Calculated properties

Within PBEsol, Hg<sub>3</sub>STe<sub>2</sub> (P3m1) (remark: without LO-TO splitting) is found to have a highest optical phonon frequency at Γ of 232 1/cm.